{"formula": "Ba2NiRhO6", "sg": "Fm-3m, #225", "xc": "HSE", "net magnetic moment μ [μB per atom]": 0.50}
{"formula": "RbInSn2Se6", "sg": "P1, #1", "xc": "r²SCAN+rVV10", "formation enthalpy [eV per atom]": -0.70}
{"formula": "Rb3GdO3", "sg": "Cmcm, #63", "xc": "r²SCAN", "formation enthalpy [eV per atom]": -2.07}
{"formula": "CaVN2", "sg": "P21/m, #11", "xc": "r²SCAN", "formation enthalpy [eV per atom]": -1.31}